Relaxed structures from a DFT study of V on Si's site at the Si core of the 30° Shockley partial in SiC (F-43m)

They can include metastable forms and reference structures, such as a clean host or a free molecule. Learned potentials proposed many of the starting structures, and made any amorphous part.

The defect in the dipole's cell (C288Si287V, net moment 1 μB), relaxed in r2SCAN:
576
Lattice="16.4965 -15.1155 0.7512 15.6266 15.1155 -0.6638 0 0 12.3218" pbc="T T T"
C 9.607 7.228 -0.271
Si 20.339 5.347 -0.162
C 20.32 7.226 -0.171
Si 11.404 7.851 -0.189
Si 22.091 7.86 -0.228
C 11.423 9.746 -0.171
Si 13.272 2.824 -0.088
Si 18.616 2.83 -0.072
C 13.223 4.71 -0.14
C 18.571 4.714 -0.12
Si 15.003 5.337 -0.119
C 14.986 7.224 -0.133
Si 16.767 7.85 -0.128
C 16.771 9.736 -0.106
Si 13.219 10.371 -0.112
Si 18.548 10.362 -0.125
C 18.569 12.247 -0.075
Si 11.667 0.3 0.043
Si 16.933 0.31 0.038
C 16.852 2.196 -0.049
C 13.266 12.263 -0.047
Si 15.067 12.898 -0.025
C 9.974 -0.363 0.116
Si 9.987 -2.252 0.229
Si 20.622 -2.193 0.189
C 22.516 -5.338 0.322
C 24.313 -2.765 0.342
Si 8.252 -4.815 0.365
Si 24.311 -4.686 0.392
C 8.273 -2.995 0.359
C 6.462 -5.391 0.452
Si 4.706 -2.234 0.545
Si 26.143 -2.178 0.643
C 4.736 -0.337 0.655
Si 3.049 0.319 0.74
C 31.682 -0.321 0.834
C 26.292 -0.282 0.93
Si 29.929 0.321 0.886
C 3.238 2.21 0.911
Si 5.059 2.82 0.973
Si 26.521 2.899 1.134
C 5.098 4.713 1.058
C 26.544 4.768 1.166
Si 6.904 5.318 1.191
Si 8.708 7.871 1.243
C 7.369 -0.502 1.258
C 8.785 2.145 1.318
C 24.749 2.352 1.263
C 10.525 4.701 1.33
Si 22.99 5.394 1.293
C 22.981 7.26 1.298
Si 10.565 2.809 1.386
Si 21.265 2.849 1.413
C 15.903 4.71 1.43
C 21.232 4.731 1.372
Si 12.314 5.333 1.383
Si 17.677 5.339 1.42
C 12.304 7.224 1.365
C 17.657 7.223 1.408
Si 14.092 7.851 1.404
Si 19.432 7.85 1.38
C 14.105 9.742 1.428
C 19.43 9.731 1.398
Si 15.892 10.369 1.444
C 23.077 -0.312 1.509
C 14.18 2.195 1.477
C 19.51 2.206 1.477
Si 15.951 2.825 1.479
C 15.934 12.26 1.502
Si 17.721 12.894 1.492
C 12.524 -0.325 1.622
C 17.835 -0.319 1.596
Si 9.001 0.269 1.571
Si 14.279 0.309 1.587
Si 19.586 0.32 1.57
Si 24.716 0.531 1.589
C 14.404 -12.9 1.685
Si 16.188 -12.271 1.666
C 16.232 -10.381 1.728
Si 18.018 -9.754 1.741
Si 16.218 -4.72 1.74
C 16.169 -2.835 1.692
Si 12.608 -2.21 1.708
Si 17.937 -2.204 1.69
Si 12.69 -9.735 1.776
C 12.69 -7.855 1.795
C 18.031 -7.864 1.765
Si 14.464 -7.231 1.764
Si 19.819 -7.239 1.802
C 14.444 -5.347 1.753
C 19.808 -5.348 1.784
Si 10.886 -4.734 1.815
Si 21.595 -4.714 1.833
C 10.854 -2.853 1.781
C 21.552 -2.825 1.771
Si 7.358 -2.304 1.84
Si 23.329 -2.161 1.795
C 23.415 -7.887 1.921
Si 9.134 -7.246 1.896
C 9.123 -5.378 1.908
C 25.219 -5.332 1.966
Si 5.575 -4.764 2.007
C 5.589 -2.892 2.035
Si 27.025 -4.727 2.108
Si 5.799 0.273 2.112
C 27.064 -2.832 2.178
Si 28.883 -2.215 2.253
C 2.191 -0.326 2.272
Si 0.444 0.316 2.318
C 29.029 -0.32 2.4
Si 27.297 0.329 2.489
C 5.99 2.154 2.503
C 27.38 2.227 2.639
Si 25.66 5.387 2.731
Si 7.817 2.744 2.781
Si 23.889 2.95 2.832
C 7.813 4.663 2.768
C 23.875 4.801 2.819
Si 9.607 5.32 2.843
C 9.608 7.228 2.81
C 13.219 4.706 2.941
Si 20.341 5.351 2.919
C 14.987 7.224 2.948
C 20.322 7.231 2.91
Si 11.403 7.854 2.891
Si 22.093 7.869 2.854
C 11.42 9.751 2.909
C 11.482 2.183 2.969
C 16.855 2.198 3.032
C 22.162 2.226 2.951
Si 13.265 2.819 2.995
Si 18.617 2.832 3.01
C 18.573 4.716 2.961
Si 15.002 5.336 2.962
Si 16.768 7.852 2.952
C 16.777 9.74 2.973
Si 13.216 10.372 2.969
Si 18.558 10.367 2.955
C 13.261 12.264 3.036
C 18.601 12.259 3.003
C 15.189 -0.32 3.135
C 20.484 -0.31 3.134
Si 11.584 0.302 3.136
Si 16.942 0.312 3.121
Si 22.221 0.333 3.06
Si 15.059 12.898 3.057
C 17.062 -12.903 3.195
Si 13.531 -12.263 3.246
Si 18.858 -12.274 3.209
C 13.51 -2.84 3.247
Si 15.27 -2.206 3.22
C 9.79 -0.343 3.217
C 13.567 -10.374 3.299
C 18.906 -10.383 3.282
Si 20.702 -9.763 3.338
Si 15.347 -9.748 3.278
C 15.354 -7.86 3.301
Si 11.801 -7.234 3.348
Si 17.135 -7.234 3.302
C 11.785 -5.357 3.34
C 17.119 -5.346 3.289
Si 13.551 -4.723 3.294
Si 18.9 -4.719 3.307
C 18.852 -2.832 3.255
Si 9.943 -2.22 3.314
Si 20.627 -2.195 3.273
C 10.031 -7.865 3.409
C 20.721 -7.865 3.356
Si 22.516 -7.239 3.433
C 22.521 -5.33 3.401
C 24.331 -2.75 3.415
C 6.454 -5.373 3.534
Si 8.217 -4.735 3.452
Si 24.317 -4.678 3.469
C 8.179 -2.818 3.451
Si 4.768 -2.243 3.621
Si 26.181 -2.186 3.722
C 4.949 -0.349 3.711
Si 3.15 0.304 3.801
C 31.659 -0.322 3.92
C 26.425 -0.318 4.026
Si 29.911 0.32 3.974
Si 24.777 0.526 3.959
C 3.263 2.199 3.984
Si 5.074 2.81 4.046
C 5.105 4.709 4.131
Si 26.54 2.904 4.218
C 26.551 4.772 4.248
C 24.785 2.34 4.344
Si 6.907 5.318 4.267
Si 8.708 7.873 4.322
C 8.751 2.126 4.418
C 10.517 4.692 4.413
Si 22.993 5.389 4.378
C 12.302 7.22 4.443
C 22.982 7.256 4.377
Si 10.551 2.795 4.474
Si 21.27 2.847 4.496
C 15.902 4.711 4.51
C 21.234 4.73 4.451
Si 12.31 5.328 4.463
Si 17.676 5.339 4.501
C 17.656 7.223 4.489
Si 14.091 7.85 4.484
Si 19.43 7.85 4.461
C 14.106 9.74 4.506
C 19.427 9.729 4.482
Si 15.893 10.369 4.522
C 23.205 -0.271 4.612
Si 14.282 0.309 4.65
C 14.182 2.195 4.555
C 19.514 2.206 4.556
Si 15.951 2.826 4.558
C 15.937 12.259 4.576
Si 17.724 12.896 4.563
Si 16.183 -12.269 4.747
C 12.531 -0.328 4.67
C 17.841 -0.317 4.679
Si 19.595 0.321 4.657
C 14.398 -12.9 4.765
C 16.23 -10.379 4.808
Si 18.017 -9.75 4.821
C 18.032 -7.86 4.845
Si 14.465 -7.229 4.847
C 14.446 -5.346 4.836
Si 16.219 -4.718 4.822
C 10.855 -2.858 4.836
C 16.171 -2.833 4.775
Si 12.608 -2.213 4.775
Si 17.94 -2.202 4.773
Si 8.928 0.261 4.823
Si 12.694 -9.732 4.858
C 12.692 -7.853 4.878
Si 19.821 -7.234 4.882
C 19.815 -5.341 4.864
Si 10.887 -4.738 4.882
Si 21.604 -4.704 4.913
C 21.575 -2.809 4.85
Si 23.366 -2.141 4.881
C 23.416 -7.886 4.999
Si 9.135 -7.25 4.957
C 9.124 -5.383 4.954
C 25.219 -5.33 5.047
Si 5.572 -4.768 5.1
C 5.576 -2.901 5.148
Si 7.336 -2.297 5.102
Si 27.025 -4.728 5.192
C 27.064 -2.836 5.27
Si 28.881 -2.209 5.34
C 2.207 -0.323 5.315
Si 0.457 0.316 5.373
Si 5.721 0.291 5.365
C 29.015 -0.314 5.501
Si 27.261 0.338 5.581
C 5.957 2.178 5.602
C 7.34 -0.49 5.681
C 27.384 2.232 5.725
C 7.807 4.672 5.849
Si 25.657 5.388 5.811
Si 7.797 2.759 5.872
Si 23.904 2.898 5.903
C 23.884 4.774 5.895
Si 9.604 5.321 5.924
C 9.607 7.228 5.89
Si 22.09 7.86 5.933
C 11.499 2.185 6.047
C 22.166 2.227 6.029
C 13.222 4.71 6.021
C 18.571 4.714 6.041
Si 15.003 5.337 6.042
Si 20.339 5.347 5.998
C 14.986 7.224 6.029
C 20.32 7.226 5.99
Si 11.405 7.85 5.97
Si 16.766 7.851 6.033
C 11.425 9.743 5.986
Si 13.22 10.37 6.048
Si 18.548 10.362 6.036
Si 22.28 0.349 6.13
C 16.853 2.197 6.112
Si 13.271 2.825 6.073
Si 18.617 2.831 6.089
C 16.77 9.737 6.055
C 18.569 12.248 6.086
C 13.271 12.261 6.114
Si 15.07 12.898 6.135
C 15.174 -0.319 6.216
C 20.52 -0.303 6.201
Si 11.666 0.3 6.204
Si 16.936 0.312 6.2
C 17.067 -12.903 6.268
Si 13.532 -12.263 6.329
Si 18.863 -12.275 6.283
C 13.5 -2.835 6.328
C 18.86 -2.828 6.333
Si 15.265 -2.204 6.301
Si 20.638 -2.187 6.349
C 9.973 -0.363 6.277
C 13.57 -10.374 6.381
C 18.908 -10.383 6.356
Si 20.705 -9.766 6.415
Si 15.348 -9.747 6.359
C 15.356 -7.859 6.381
C 20.722 -7.868 6.435
Si 11.797 -7.23 6.429
Si 17.137 -7.233 6.383
C 11.776 -5.35 6.422
C 17.123 -5.345 6.37
Si 13.546 -4.72 6.375
Si 18.904 -4.716 6.387
Si 9.987 -2.253 6.39
C 10.023 -7.853 6.489
Si 22.516 -7.241 6.513
C 22.52 -5.332 6.482
Si 8.252 -4.816 6.526
C 8.272 -2.995 6.52
C 24.324 -2.758 6.5
C 6.462 -5.391 6.613
Si 24.315 -4.68 6.551
Si 4.706 -2.234 6.707
Si 26.157 -2.175 6.8
C 4.736 -0.337 6.817
Si 3.05 0.319 6.901
C 31.695 -0.321 6.992
Si 29.945 0.32 7.037
C 26.33 -0.29 7.082
C 3.238 2.211 7.071
Si 5.059 2.821 7.134
C 5.098 4.713 7.219
Si 26.53 2.897 7.295
C 26.548 4.767 7.327
C 7.368 -0.502 7.42
C 24.764 2.335 7.427
Si 6.904 5.318 7.351
Si 22.994 5.387 7.449
Si 8.707 7.871 7.404
C 8.785 2.145 7.479
Si 10.565 2.809 7.547
C 10.525 4.701 7.491
C 21.234 4.73 7.529
Si 12.313 5.333 7.544
C 12.304 7.224 7.526
C 22.982 7.256 7.455
Si 19.431 7.85 7.541
C 14.18 2.195 7.637
C 19.516 2.205 7.633
Si 15.951 2.825 7.639
Si 21.272 2.847 7.572
C 15.902 4.711 7.59
Si 17.677 5.34 7.581
C 17.656 7.224 7.569
Si 14.092 7.851 7.566
C 14.105 9.742 7.59
C 19.429 9.731 7.559
Si 15.891 10.37 7.605
C 23.127 -0.295 7.695
Si 9 0.269 7.732
Si 14.278 0.31 7.747
Si 19.605 0.321 7.724
C 15.933 12.26 7.665
Si 17.721 12.895 7.654
C 14.409 -12.899 7.843
Si 16.19 -12.27 7.826
Si 17.943 -2.202 7.85
C 12.523 -0.325 7.782
C 17.847 -0.317 7.751
Si 24.79 0.521 7.822
C 16.234 -10.38 7.888
Si 18.02 -9.753 7.902
Si 12.692 -9.734 7.937
C 18.033 -7.862 7.926
Si 14.465 -7.23 7.925
C 14.446 -5.346 7.914
C 19.812 -5.345 7.945
Si 16.22 -4.718 7.901
C 10.854 -2.853 7.941
C 16.173 -2.833 7.852
C 21.564 -2.819 7.933
Si 12.608 -2.21 7.868
C 12.691 -7.854 7.956
Si 19.82 -7.237 7.963
Si 10.886 -4.734 7.976
Si 21.599 -4.71 7.994
Si 7.358 -2.304 8.001
Si 23.345 -2.156 7.961
C 23.415 -7.887 8.082
Si 9.134 -7.247 8.056
C 9.123 -5.379 8.069
C 25.218 -5.333 8.128
Si 5.575 -4.764 8.168
C 5.589 -2.892 8.196
Si 27.027 -4.736 8.264
C 27.07 -2.849 8.329
Si 5.798 0.273 8.274
Si 28.887 -2.213 8.41
C 2.192 -0.326 8.434
C 29.055 -0.318 8.547
Si 0.446 0.316 8.48
Si 27.32 0.328 8.618
C 5.989 2.153 8.664
C 27.392 2.229 8.801
Si 7.816 2.744 8.942
C 7.813 4.663 8.928
Si 25.66 5.387 8.89
Si 23.893 2.938 8.99
C 23.875 4.8 8.974
Si 9.606 5.319 9.004
C 9.607 7.227 8.971
Si 22.093 7.867 9.012
C 11.482 2.183 9.13
C 22.16 2.23 9.112
C 13.219 4.706 9.102
C 18.573 4.715 9.12
Si 15.002 5.336 9.123
Si 20.342 5.35 9.077
C 14.986 7.224 9.109
C 20.322 7.231 9.069
Si 11.403 7.852 9.052
Si 16.768 7.852 9.113
C 11.419 9.748 9.071
C 16.777 9.74 9.135
Si 13.214 10.372 9.131
Si 18.558 10.367 9.116
Si 22.233 0.341 9.229
C 16.855 2.198 9.19
Si 13.265 2.819 9.155
Si 18.618 2.831 9.167
C 13.257 12.265 9.199
C 18.6 12.258 9.165
Si 15.057 12.898 9.219
C 15.19 -0.32 9.292
C 20.489 -0.309 9.291
Si 11.584 0.302 9.296
Si 16.944 0.312 9.276
C 17.062 -12.903 9.356
Si 13.537 -12.26 9.405
Si 18.858 -12.275 9.37
C 18.906 -10.384 9.443
Si 15.349 -9.746 9.438
C 17.12 -5.346 9.45
C 13.51 -2.84 9.407
C 18.853 -2.832 9.415
Si 15.271 -2.205 9.38
Si 20.629 -2.195 9.434
C 9.789 -0.343 9.377
C 13.571 -10.372 9.46
Si 20.702 -9.764 9.499
C 15.355 -7.859 9.461
C 20.72 -7.867 9.517
Si 11.802 -7.234 9.509
Si 17.136 -7.233 9.462
C 11.785 -5.356 9.501
Si 13.551 -4.722 9.455
Si 18.9 -4.72 9.468
Si 9.943 -2.219 9.475
C 10.031 -7.864 9.569
Si 22.515 -7.242 9.594
C 22.518 -5.334 9.563
Si 8.217 -4.735 9.613
Si 24.314 -4.684 9.633
C 8.179 -2.818 9.612
C 24.324 -2.754 9.584
C 6.454 -5.374 9.693
Si 4.767 -2.243 9.782
Si 26.187 -2.217 9.866
C 4.948 -0.35 9.873
Si 3.148 0.303 9.964
C 26.518 -0.384 10.12
C 31.658 -0.322 10.084
Si 29.911 0.321 10.129
C 3.262 2.198 10.145
Si 5.074 2.809 10.207
C 5.104 4.708 10.292
V 24.847 0.454 10.353
Si 26.537 2.908 10.377
C 26.555 4.778 10.408
Si 6.906 5.317 10.428
C 24.772 2.397 10.514
Si 22.991 5.391 10.534
C 22.981 7.258 10.535
Si 8.707 7.87 10.484
C 8.751 2.126 10.578
Si 10.552 2.795 10.635
C 10.517 4.692 10.574
C 21.232 4.731 10.611
Si 12.31 5.328 10.625
C 12.302 7.221 10.606
C 17.656 7.222 10.649
Si 14.091 7.85 10.645
Si 19.431 7.849 10.622
C 19.427 9.728 10.643
C 14.182 2.194 10.715
C 19.509 2.205 10.715
Si 15.952 2.825 10.718
Si 21.265 2.849 10.655
C 15.903 4.71 10.67
Si 17.677 5.338 10.66
C 14.105 9.741 10.668
Si 15.892 10.369 10.684
C 15.935 12.259 10.738
Si 17.723 12.895 10.725
C 12.531 -0.328 10.83
C 17.833 -0.319 10.835
C 23.095 -0.309 10.809
Si 14.283 0.308 10.809
Si 19.585 0.319 10.813
C 14.399 -12.9 10.928
Si 16.183 -12.269 10.908
C 16.169 -2.834 10.935
Si 12.608 -2.213 10.935
Si 17.937 -2.204 10.932
C 16.23 -10.379 10.97
Si 18.016 -9.752 10.983
Si 12.696 -9.73 11.018
C 12.693 -7.851 11.039
C 18.03 -7.862 11.006
Si 14.466 -7.229 11.007
Si 19.818 -7.239 11.043
C 14.445 -5.345 10.997
C 19.808 -5.348 11.026
Si 10.887 -4.737 11.043
Si 16.218 -4.719 10.983
C 10.855 -2.858 10.997
C 21.558 -2.828 11.015
Si 8.928 0.261 10.984
Si 9.134 -7.249 11.117
C 9.124 -5.382 11.114
Si 21.596 -4.715 11.076
Si 23.342 -2.153 11.052
C 23.415 -7.889 11.161
C 25.216 -5.334 11.21
Si 5.572 -4.769 11.26
C 5.576 -2.901 11.309
Si 7.336 -2.297 11.262
Si 27.021 -4.734 11.357
C 27.056 -2.842 11.436
Si 28.871 -2.211 11.501
C 2.203 -0.324 11.478
Si 0.452 0.316 11.536
Si 5.721 0.29 11.526
C 29.002 -0.314 11.662
C 7.34 -0.49 11.842
Si 27.257 0.356 11.754
C 5.957 2.178 11.763
C 27.384 2.241 11.889
Si 7.797 2.759 12.033
C 7.807 4.671 12.011
Si 25.653 5.39 11.97
Si 23.885 2.918 12.068
C 23.873 4.79 12.06
Si 9.604 5.321 12.085
C 11.499 2.185 12.208
C 22.15 2.227 12.193
Si 22.217 0.338 12.297
C 17.065 -12.904 12.431
Si 18.862 -12.276 12.445
C 15.172 -0.32 12.376
C 20.472 -0.307 12.369
Si 13.534 -12.26 12.49
C 13.57 -10.372 12.542
C 18.907 -10.385 12.518
Si 15.348 -9.747 12.52
C 15.355 -7.86 12.542
Si 17.135 -7.235 12.544
C 17.119 -5.348 12.531
Si 13.546 -4.72 12.536
Si 18.899 -4.721 12.548
C 13.499 -2.836 12.489
C 18.849 -2.834 12.494
Si 15.263 -2.205 12.461
Si 20.704 -9.768 12.576
C 20.721 -7.871 12.596
Si 11.797 -7.23 12.59
C 11.775 -5.35 12.583
C 10.022 -7.851 12.65
Si 22.515 -7.245 12.674
